| Crystal | Case | Theory | Remark | n-type Schottky barrier shift at the top interface with respect to the stoichiometric case [eV] |
|---|---|---|---|---|
| MFM capacitor at V = 0 (film: Pca21 Hf0.5Zr0.5O2 (001), both electrodes: TiN (111) with Ti termination) | 8 cation layers thick, ordered alloy, rock-salt TiN strained to match the film, abrupt interfaces, single domain, polarization referenced to cubic fluorite, 1/2 extra F per outermost cation at the top interface, polarization pointing toward that interface | PBEsol on r2SCAN+rVV10 geometries | not checked against measurements; sensitive to spin; the reference film became distorted at an interface | 0.20 |
| short-circuited W(110)/Pca2_1-Hf0.5Zr0.5O2(001)/W(110) heterostructure | 8 cation layers thick, ordered alloy, bcc W strained to match the film, abrupt interfaces, single domain, polarization relative to cubic fluorite, 1/2 extra O per outermost cation at the top interface, P pointing toward that interface | RPBE on r2SCAN+rVV10 geometries | not checked against measurements | -0.45 |
| Pt(111)/w-Al0.67Sc0.33N(0001)/Pt(111) capacitor in short circuit | 8 cation planes thick, ordered alloy with zigzag chains of the rarer cation, fcc Pt strained to fit the film, abrupt single-domain model, with Al in place of all the outermost cations at its top interface, polarized away from the top interface | PBEsol on r2SCAN+rVV10 geometries | not checked against measurements | 0.08 |
| a shorted capacitor of polar (Pca21) Hf0.5Zr0.5O2 (111) between Ru(0001) electrodes | 6 cation planes thick, ordered alloy, hcp Ru strained to fit the film, abrupt single-domain model, polarization counted from cubic fluorite, with La in place of all the outermost cations and 1/2 O removed for each outermost cation at its top interface, polarized away from the top interface | PBEsol on r2SCAN+rVV10 geometries | not checked against measurements | 0.62 |
| short-circuited Mo(110)/Pca2_1-Hf0.5Zr0.5O2(001)/Mo(110) heterostructure | 8 cation layers thick, ordered alloy, bcc Mo strained to match the film, abrupt interfaces, single domain, polarization relative to cubic fluorite, 1/6 extra O per outermost cation at the top interface, P pointing toward that interface | RPBE on r2SCAN+rVV10 geometries | not checked against measurements | 0.13 |
| Al(111)/w-Al0.67Sc0.33N(0001)/Al(111) capacitor in short circuit | 8 cation planes thick, ordered alloy with zigzag chains of the rarer cation, fcc Al strained to fit the film, abrupt single-domain model, with 1/3 F added for each outermost cation at its top interface, polarized away from the top interface | TASK on r2SCAN+rVV10 geometries | not checked against measurements; an electrode reconstructed; an electrode reconstructed in the reference capacitor | 0.86 |
| a shorted capacitor of tetragonal (P4mm) BaTiO3 (001) between RuO2-ended SrRuO3(001) electrodes | 17 cation planes thick, ending in BaO, cubic perovskite SrRuO3 strained to fit the film, abrupt single-domain model, with La in place of all the outermost cations at its top interface, polarized away from the top interface | TASK on r2SCAN+rVV10 geometries | not checked against measurements; sensitive to spin; a band edge is near the Fermi level in r2SCAN+rVV10, so carriers may spill into the film; sensitive to spin in the reference capacitor | -0.76 |
| P4mm PbTiO3(001) ferroelectric capacitor with SrO-terminated SrRuO3(001) top and bottom electrodes in short circuit | 17 cation planes thick, ending in TiO2, cubic perovskite SrRuO3 strained to fit the film, abrupt single-domain model, with Al in place of all the outermost cations at its top interface, polarized toward the top interface | PBEsol on r2SCAN+rVV10 geometries | not checked against measurements; carriers spilled into the film in r2SCAN+rVV10, so barriers and fields reflect a pinned band edge, not the interface; sensitive to spin in the reference capacitor; carriers spilled into the film in r2SCAN+rVV10, so barriers and fields reflect a pinned band edge, not the interface in the reference capacitor | 0.90 |